Simulation summary

K₂ZnSiO₄ (space group Pca2₁); r²SCAN; CBM effective mass: 0.45 m_0
GeSiS4 (space group I-4); r²SCAN; CBM effective mass: 1.13 m_0
Ba₂Bi₂O₅ (space group P2₁/c); r²SCAN+rVV10; CBM effective mass: 0.59 m_0
Zn3SeS2 (space group Cc); r²SCAN; CBM effective mass: 0.18 m_0